| formula | case | theory | remark | result |
|---|---|---|---|---|
| one Fe atom on free-standing monolayer InSe with one Se vacancy in the upper face | at the transition state for passing through | r2SCAN+rVV10 | - | sheet deformation energy 1.07 eV |
| sinoite (Si2N2O) | Cu incorporated on the Si sublattice (Cu_Si), charge 0, spin 3/2, about C1 symmetry, nucleus: Si with 1 O at 1.62 Å and 3 N at 1.71 to 1.73 Å, 3.16 Å from the atom with the most spin | PBEsol on HSE06 geometries | the isotropic part lacks core polarization | isotropic HFCC of ²⁹Si 5.04 MHz; b(²⁹Si) (A∥ = a + 2b) -0.43 MHz |